First-principles data

## ordered GaSb$_{0.25}$As$_{0.75}$ in P$\bar{4}$3m
r2SCAN results
formation energy from the elements: -0.4 eV per atom

## bismuth-I, V$_\text{Bi}$ (q = 0) defect, 32-atom cell
PBE results
mean density of states in a window of roughly ±0.4 eV centred on E$_F$: 0.390 states/eV per atom